crystal  symmetry  system  theory  remark  result
Hf3Zr3FeBi2  P-62m, hexagonal  -  LDA  -  atomic volume 20.7 Å3/atom
Ca2ZnS3  P-3m1  -  MN15-L  -  calculated lowest direct bandgap 3.492 eV
Cd3S2Te  Cm  Cm order  B1WC  -  calculated electronic band gap 1.36 eV
V4Mn5  I4/mmm, tetragonal  [001]–[100] shear strain: +4.5%  OFR2  -  DOS near EF (about ±0.2 eV) 0.912 states/eV per atom
C3S2  Cmce, orthorhombic  [100]–[010] shear strain: +3%  rev-vdW-DF2  -  ΔE vs. the undeformed cell 0.164 meV/atom; σ_shear 0.089 GPa
AuPb  P21/m, monoclinic  -  HSE06  doubtful: it includes the strain energy of another functional's geometry  formation enthalpy -0.07 eV atom⁻¹
Pt5CuP  P4/mmm, tetragonal  +1.5% biaxial strain parallel to (001)  r2SCAN  -  DOS near EF (about ±0.2 eV) 0.777 states/eV per atom; ΔE vs. the undeformed cell 6.728 meV/atom; average in-plane normal stress (+ tensile, − compressive) 4.591 GPa
Nb3TiSi2Sn2  P3m1, trigonal  -  r2SCAN  -  elastic constant C33 194.1 GPa; elastic constant C44 124.1 GPa; Poisson's ratio (Voigt–Reuss–Hill average) 0.291; longitudinal sound velocity vl (polycrystalline) 5.576 km s⁻¹; transverse elastic wave velocity in the polycrystal 3.025 km s⁻¹; elastic-constant Debye temperature TD 376.3 K
MoPd3Si5  P3m1  -  PBEsol  -  DOS near EF (about ±0.2 eV) 0.465 states/eV per atom; shear modulus (VRH average) 20.68 GPa; Young's modulus (Voigt–Reuss–Hill average) 59.31 GPa; elastic constant C11 177.2 GPa; elastic constant C12 129.7 GPa; elastic constant C13 130.8 GPa
C28H32ZnO9  C2  -  r²SCAN+D3(BJ)  -  formation enthalpy -0.39 eV atom⁻¹
Li2GeBr4  I4/mmm, tetragonal  -  HSE06  -  calculated electronic band gap 1.57 eV
In2AlP3  C2/m, monoclinic  -  PBEsol  doubtful  DOS near EF (about ±0.2 eV) 0.306 states/eV per atom
TaV7  I4/mmm, tetragonal  under an applied pressure of 12 GPa  N12  -  DOS near EF (about ±0.2 eV) 1.698 states/eV per atom
InGaAl5As7  R3m, rhombohedral  -  PBEsol  -  atomic volume 23.5 Å3/atom
ordered Zr0.8Ti0.2Zn  P4/mmm, tetragonal  -  r2SCAN  -  calculated electronic band gap 0.00 eV
AuIn2  Fm-3m  -  PBEsol  -  DOS near EF (about ±0.2 eV) 0.343 states/eV per atom; mean magnitude of the group velocity on the Fermi surface 11.60 10⁵ m/s
BaMgAg  P4/nmm, tetragonal  -  sX-LDA  -  DOS near EF (about ±0.2 eV) 0.716 states/eV per atom
ZnNbF6  Fm-3m, cubic  under biaxial strain of -1.5% in the (001) plane, other dimensions fixed  vdW-DF-C09  doubtful: the average over energy may be far from the value at the Fermi level itself, and can even change the other way  DOS near EF (about ±0.2 eV) 1.785 states/eV per atom
In6GaAs7  R3, rhombohedral  -  MACE-MPA-0 (machine-learned potential)  without LO-TO splitting  highest Γ-point phonon frequency 226 cm^-1
Nb3RhCo4Ir4  P2/m, monoclinic  -  PET-OMat-S (machine-learned potential)  -  formation enthalpy -0.39 eV atom⁻¹
AlB4P5  R3m  -  r2SCAN  -  formation enthalpy -0.36 eV atom⁻¹
Hg5Sn3  P4/mmm  -  r2SCAN  -  formation enthalpy 0.16 eV atom⁻¹
Cs2TaOCl5  I4mm, tetragonal  -  PBEsol  -  electron band mass 1.49 m₀
V4CdO10  Amm2, orthorhombic  -  r2SCAN  -  magnetic moment per atom 0.13 μB per atom
fergusonite LuNbO4  C2/c  -  WC  -  calculated electronic band gap 3.52 eV
Pb2CdSnTe4  R3m, rhombohedral  under an applied pressure of 1 GPa  HSE06  -  atomic volume 31.5 Å3/atom
ScCu2Zn  P4/mmm, tetragonal  P4/mmm chemical order, 33% hetero-pairs  OFR2  -  DOS near EF (about ±0.4 eV) 0.542 states/eV per atom
Sb4Te3  R-3m, rhombohedral  -  HSE12  -  calculated electronic band gap 0.00 eV
Y3Sc3Ga2N8  R3m  -  HISS+SOC  -  atomic volume 11.9 Å3/atom
La2MoO6  I-42m, tetragonal  under an applied pressure of 12 GPa  HSE06  -  absorption edge at α = 10 μm⁻¹ 5.524 eV; optical reflectance for 589 nm light 12.22 %; refractive index at 589 nm 2.075; k at 589 nm 0.000; refractive index at 193 nm 2.234; k at 193 nm 0.973
Al4SiO8  C2/m, monoclinic  -  r2SCAN  -  electron band mass 0.41 m₀
Hf2FeIn  P4/mmm, tetragonal  -  PBEsol+SOC  -  DOS near EF (about ±0.2 eV) 0.747 states/eV per atom; maximum local spin moment 0.938 μB; max. abs. orbital moment on a single atom 0.031 μB